Simulation summary

DFT (r2SCAN) run on V2C (space group P-3m1) finished: room-temperature resistivity = 24.0 μΩ cm